Compound & Symmetry & System & Method & Remark & Result \\
\hline
monoclinic ordered Rb$_{0.5}$Na$_{0.5}$HO & No. 6 & N$_{O}$ center (6-fold site), site fraction 1/12 & HSE06@PBE & - & calculated electronic gap between occupied and empty levels 2.922 eV; total magnetic moment per cell 1 μ_B; maximum local spin moment 0.311 μ_B \\
trigonal intermetallic CoRu$_2$Al$_3$ & No. 164 & - & WC & doubtful & density of states N(E) averaged over approximately E$_F$ ± 0.4 eV 0.636 states/eV per atom \\